Calculated properties

Calculations on V7Cr (space group #139) (+3% biaxial (001) strain at constant perpendicular cell length) with PBEsol (remark: without LO-TO splitting) yield a highest zone-center phonon frequency of 261 cm-1. With HSE06, we obtain for Ca2SeF2 (space group #139) a calculated band gap of 3.7 eV. With PBEsol, we obtain for NiSbO2 (space group #20) (ε_[100] = +2%, uniaxial) a lowest optical phonon at the zone centre (negative if imaginary) of 69.25 cm⁻¹. Calculations on SrLi2SiTe4 (space group #121) (+2.4% biaxial (001) strain at constant perpendicular cell length) with r2SCAN yield a calculated smallest direct gap of 1.049 eV. With WC, we obtain for GeSi2 (space group P3m1) (+2.4% uniaxial strain along [0001]) a volume of 21 Å³/atom. Calculations on Au3LiZn2 (space group P4/mmm) with r2SCAN (remark: doubtful: the k-mesh, or the interpolation on it, may be too coarse) yield a lattice constant a of 3.146 Å and a lattice constant c of 9.280 Å. With M06-SX, we obtain for Be3Mg5S6Se2 (space group #156) a calculated smallest direct gap of 3.861 eV and a hole mass (harmonic mean over directions) of 0.584 m_e. With HSE06, we obtain for KRbAg2ZrTe4 (space group #3) a lowest optical phonon at the zone centre (negative if imaginary) of 32.85 cm⁻¹. Calculations on Au2Ga2Sn (space group P-3m1) with PET-OMat-S (machine-learned potential) yield an elastic constant C44 of 4.53 GPa, a Poisson's ratio (Hill average) of 0.453, a longitudinal speed of sound in a polycrystal of 2.701 km/s, a transverse speed of sound in a polycrystal of 0.796 km/s and an elastic Debye temperature of 96.46 K. Calculations on Sr3Zn3BiAs2H3 (space group #146) (at p = 5 GPa) with HSE06 yield a calculated band gap of 1.9 eV. Calculations on ordered Co2Hf0.5Zr0.5Si2 (space group #65) with r2SCAN yield a volume of 13 Å³/atom. With HSE06, we obtain for TaIr (space group Cmmm) a calculated band gap of 0.0 eV. With r2SCAN, we obtain for Ca6Se3O2 (space group #12) (-1% biaxial strain parallel to (001)) a calculated smallest direct gap of 0.538 eV. Calculations on NaZnP (space group #187) with MACE-MPA-0+D3(BJ) (machine-learned potential) yield a bulk modulus of 54 GPa. Calculations on BaScCu2Ge2 (space group #164) with PBEsol yield a resistivity times mean free path, ρλ (in the basal plane) of 21.00 10⁻¹⁶ Ω m², a resistivity times mean free path, ρλ (along c) of 31.71 10⁻¹⁶ Ω m², a Poisson's ratio (Hill average) of 0.236, a longitudinal speed of sound in a polycrystal of 4.677 km/s, a transverse speed of sound in a polycrystal of 2.749 km/s and an elastic Debye temperature of 333.7 K. Calculations on Fe5Sn (space group #164) with PBEsol yield a density of states within about 0.2 eV of the Fermi level of 0.797 states/eV per atom, a spin polarisation near the Fermi level of -22.93 % and a largest spin moment on one atom of 2.472 μB. Calculations on ZnPt (space group #221) with r2SCAN yield a density of states within about 0.2 eV of the Fermi level of 0.439 states/eV per atom. Calculations on SrMgTi2O6 (space group #225) with RPA@r²SCAN (remark: doubtful: the cell and its end members may not have kept one structure) yield an energy of mixing from SrTiO3 and MgTiO3 in the Pm-3m structure of 4.697 meV/atom. Calculations on N2H8AtCl (space group #216) (at p = 1.5 GPa) with r²SCAN+D3(BJ) (remark: without LO-TO splitting) yield a highest zone-center phonon frequency of 3262 cm-1. Calculations on Ti2Re (space group #164) with SCAN yield a density of states within about 0.2 eV of the Fermi level of 0.951 states/eV per atom and a mean Fermi velocity of 3.088 10⁵ m/s. Calculations on SrAuZnSi2 (space group I-4m2) with PBEsol yield a bulk modulus of 88 GPa. With PBEsol, we obtain for Sr2Mg4Bi3Sb (space group Amm2) a highest zone-centre vibration of the computed cell of 283.6 cm⁻¹ and an energy of mixing from SrMg2Bi2 and SrMg2Sb2 in the I4/mmm structure of 0.931 meV/atom. With revTPSS, we obtain for V2MnFe (space group Fm-3m) a density of states within about 0.2 eV of the Fermi level of 1.041 states/eV per atom, a mean Fermi velocity of 2.443 10⁵ m/s, a spin polarisation near the Fermi level of 49.98 % and a largest spin moment on one atom of 0.599 μB. With r2SCAN, we obtain for Al2O3 (space group #62) a lowest optical phonon at the zone centre (negative if imaginary) of -25.42 cm⁻¹ and a long-wavelength refractive index (mean over directions) of 1.669. Experiment gives Al2O3 (sapphire, R-3c) a refractive index of 1.769 (at 589.3 nm, 293 K). Calculations on BaAgIn2 (space group #160) with PET-OMAD-S (machine-learned potential) yield a shear modulus (Hill average) of 19.32 GPa, a Young's modulus (Hill average) of 49.41 GPa, an elastic constant C11 of 75.76 GPa, an elastic constant C12 of 34.28 GPa, an elastic constant C13 of 20.34 GPa and an elastic constant C33 of 47.85 GPa. With SevenNet-0 (machine-learned potential), we obtain for ordered La3Al0.5In0.5C (space group #225) a formation energy of -0.3 eV/atom. With mTASK, we obtain for CuZn2As2O8 (space group #2) a net magnetic moment of 0.1 μB/atom. Calculations on NiAgCu3 (space group #44) (+3% biaxial strain parallel to (001)) with r²SCAN+rVV10 yield a density of states within about 0.2 eV of the Fermi level of 0.410 states/eV per atom. Calculations on InGa2Al3As4BiSb (space group #8) with MACE-MPA-0 (machine-learned potential) yield a shear modulus (Hill average) of 24.17 GPa, a Young's modulus (Hill average) of 62.82 GPa, a highest zone-centre vibration of the computed cell of 320.2 cm⁻¹, an energy of mixing from InGa2Al3As4Sb2 and InGa2Al3As4Bi2 in the Cm structure of 3.255 meV/atom, a Poisson's ratio (Hill average) of 0.299 and a longitudinal speed of sound in a polycrystal of 4.137 km/s. Calculations on RbInO2 (space group #166) (ε_[0001] = +3%, uniaxial) with LDA yield an energy relative to the unstrained cell of 6.939 meV/atom and a uniaxial stress, positive in tension of 5.010 GPa. With PET-OMat-S (machine-learned potential), we obtain for HfZrMn4 (space group F-43m) (+1% uniaxial strain along [110]) an energy relative to the unstrained cell of 0.362 meV/atom and a uniaxial stress, positive in tension of 0.847 GPa. Calculations on InAlS3 (space group R32) with PBEsol yield a calculated band gap of 1.5 eV.